Calculated properties

* Mg3CdZn2Se6 (space group Cm), neutral Se vacancy (site 6 of 6), 36-atom cell, from the pure elements: DFT (r2SCAN) formation energy 4.25 eV
* Ag4Cu3 (space group #166), neutral Cu vacancy defect (v_{Cu}) (next to 12 Cu), 28-atom simulation cell, Ag-rich chemical potentials: DFT (LDA) (remark: doubtful: it includes the strain energy of another functional's geometry) formation energy 1.67 eV